Calculations on CsCl-type MgPd in #221 with MACE-MPA-0 (machine-learned potential) yield a formation energy of -0.7 eV per atom.
Calculations on a V₂MnFe(110) slab in #123 (4.0-Å-thick slab) with DFT (PBEsol) yield a density of states within about 0.2 eV of the Fermi level of 1.036 states/eV per atom, a spin polarisation near the Fermi level of -6.05 % and a largest spin moment on one atom of 0.806 μB.
Calculations on a cubic PtBi₂(001) slab (13.4-Å-thick slab) with optB86b-vdW (remark: doubtful: it includes the strain energy of another functional's geometry) yield a surface energy of 0.8 J/m².
With PET-OMat-S (machine-learned potential), we obtain for NiAl₂ in #11 a volume of 14 Å³ per atom.
Calculations on Cu substituting for Ge (site 1 of 2) in Ge2SSe in R3m (25% Cu) with DFT-LDA yield a lattice constant a of 3.703 Å.
Calculations on a Mg₂ZnSi₃N₆(010) slab in #8 (9.2-Å-thick slab) with DFT (PBE) yield a surface energy of 0.9 J/m².
Calculations on GaBAl2N4 in Pm with DFT-LDA yield a hole mass (harmonic mean over directions) of 0.691 m_e.
With DFT (PBEsol), we obtain for a diamond cubic Sn(111) slab (hydrogen-terminated film, 7.6 Å thick) an electron affinity of 4.4 eV.
Calculations on a layered perovskite Sr₂VO₄(001) slab (12.6-Å-thick slab) with DFT (PBEsol) yield a work function of 1.9 eV.
With PET-MAD-S 1.6 (machine-learned potential), we obtain for In₆Ga₄Al₂As₉N₃ in #156 an elastic constant C11 of -14.00 GPa, an elastic constant C12 of 179.2 GPa, an elastic constant C13 of 40.45 GPa, an elastic constant C33 of 149.2 GPa, an elastic constant C44 of 23.88 GPa and a highest zone-centre vibration of the computed cell of 545.9 cm⁻¹.
With WC, we obtain for the (110) surface of NiCu in C2/m (9.5 Å film) a work function of 4.3 eV.
Calculations on a L11 CoPt(101̄0) slab (4.7-Å-thick slab) with DFT (PBE) yield a surface energy of 1.9 J/m².
With DFT (PBE), we obtain for RuNiSi₄ in #12 a formation energy of -0.4 eV per atom.
With PBE+rVV10L, we obtain for a neutral Sc interstitial in InScO₃ in #194 (30-atom simulation cell, with respect to the elemental phases) (remark: doubtful: it includes the strain energy of another functional's geometry) a formation energy of 0.9 eV.
Measurements on HfSe2 (P-3m1) find a band gap of 1.13 eV. Calculations on 1T-HfSe₂ with LDA (VWN) yield a calculated band gap of 0.2 eV.
Calculations on an In₃Ga₂Sb₅(100) slab in #5 (20.1-Å-thick slab) with DFT (PBEsol) yield an ionization potential of 4.6 eV.